DFT results

NbZrC (space group P3m1)
functional: HSE06 hybrid DFT
remark: doubtful: it includes the strain energy of another functional's geometry
formation energy per atom: -0.63 eV per atom

SrMgAlNbO6 (space group F-43m)
functional: SevenNet-0 (machine-learned potential)
formation energy per atom: -2.67 eV per atom